Computed values

| Formula | Theory | Remark | Distance to the nearest Cu atom (at the easiest hop's saddle) [Å] | Height above the clean surface's outermost atom (at the easiest hop's saddle) [Å] | Bader charge (at the easiest hop's saddle) [e] | Magnitude of its Hirshfeld spin moment (at the easiest hop's saddle) [μB] |
|---|---|---|---|---|---|---|
| W monomer on Cu(111) with a quarter of the first-layer atoms replaced by Si | r2SCAN+rVV10 | functionals disagree on its spin; the added element's arrangement is assumed | 2.52 | 2.05 | 0.29 | 4.01 |